DFT results

crystal & symmetry & theory & remark & result \\
\hline
ZrVAl6 & P4/mmm, tetragonal & r2SCAN meta-GGA & - & zirconium 4d occupation number per atom 3.6; zirconium 4d band centre (filled states only, Fermi level at zero) -2.00 eV; vanadium 3d occupation number per atom 4.1; vanadium 3d band centre (filled states only, Fermi level at zero) -1.40 eV; aluminum 3p occupation number per atom 2.1; aluminum 3p band centre (filled states only, Fermi level at zero) -3.60 eV \\
ZnRhF7 & Imma & r2SCAN meta-GGA & - & elastic constant C11 89.3 GPa; elastic constant C12 30.0 GPa; elastic constant C13 11.3 GPa; elastic constant C22 63.5 GPa; elastic constant C23 12.5 GPa; elastic constant C33 11.0 GPa \\
Ni6ZnGe & P-6m2, hexagonal & r2SCAN meta-GGA & - & nickel 3d occupation number per atom 8.9; nickel 3d band centre (filled states only, Fermi level at zero) -1.94 eV; zinc 3d occupation number per atom 10; zinc 3d band centre (filled states only, Fermi level at zero) -7.28 eV; germanium 4s occupation number per atom 1.5; germanium 4s band centre (filled states only, Fermi level at zero) -9.92 eV \\
LaNiZn & C2/m, monoclinic & r2SCAN meta-GGA & - & elastic constant C46 7.4 GPa \\
HoWC2 & Pnma, orthorhombic & r2SCAN meta-GGA & - & reflectance at 450 nm 44 %; reflectance at 550 nm 47 %; reflectance at 633 nm 48 %; reflectance at 650 nm 49 % \\
ZrPd5Zn & P4/mmm, tetragonal & r2SCAN meta-GGA & - & atomic volume 16.1 Å³ per atom \\
NbRh3Ga2 & P4/mmm, tetragonal & r2SCAN meta-GGA & - & absorptive part ε2 of the interband dielectric function averaged from 800 to 2500 nm 24 \\
La2Pd4Pt2Ge & I4/mmm, tetragonal & r2SCAN meta-GGA & - & absorptive part ε2 of the interband dielectric function averaged from 800 to 2500 nm 40 \\
Tl2PmYSe4 & P2/m, monoclinic & r2SCAN+rVV10 shifted to the HSE06 gap & 4f levels left out & calculated absorption onset energy minus bandgap 1.12 eV; direct absorption onset at α = 10 μm⁻¹ 3.49 eV; absorption coefficient at 589 nm from direct transitions 0.022 per μm; ideal PCE at 0.5 μm absorber thickness (direct transitions only) 4.9 % \\
Ca2LaSbN & P4/mmm & r2SCAN meta-GGA & - & mean net atomic charge of Ca from Bader analysis 1.34 e; mean net atomic charge of La from Bader analysis 1.40 e; mean net atomic charge of Sb from Bader analysis -2.13 e; mean net atomic charge of N from Bader analysis -1.96 e \\
CsRbCeF6 & P-31c & HSE06 hybrid DFT & - & calculated bandgap 5.49 eV \\
ZnGaON & Pmc21, orthorhombic & r2SCAN meta-GGA & - & me* (DOS) 0.19 m_e; conduction band effective density of states Nc at 300 K 2e+18 per cm³; energy distance from the lowest conduction band to the next 3.30 eV; hole effective mass 1.4 m_e; valence-band density-of-states effective mass 2.0 m_e; hole effective density of states (Nv) at 300 K 6.9e+19 per cm³ \\
Sr2Pd3Sb3 & Immm, orthorhombic & r2SCAN+rVV10 & - & mean Sr Bader volume 19.6 Å3; mean Pd Bader volume 23.8 Å3; mean Sb Bader volume 28.8 Å3 \\
CaV2(PO4)2 & C2/c & r2SCAN+U & - & mean net atomic charge of Ca from Bader analysis 1.67 e; mean net atomic charge of V from Bader analysis 1.58 e; mean net atomic charge of P from Bader analysis 3.88 e; mean net atomic charge of O from Bader analysis -1.57 e \\
Li2Sn3Br8 & C2/m, monoclinic & r2SCAN + SOC & - & r2SCAN band gap with spin-orbit coupling 2.66 eV \\
Sr3Zn7Ga4 & C2/m, monoclinic & r2SCAN meta-GGA & - & zinc 3d occupation number per atom 10; zinc 3d band centre (filled states only, Fermi level at zero) -7.42 eV; gallium 4s occupation number per atom 1.6; gallium 4s band centre (filled states only, Fermi level at zero) -6.16 eV; gallium 4p occupation number per atom 3.3; gallium 4p band centre (filled states only, Fermi level at zero) -2.22 eV \\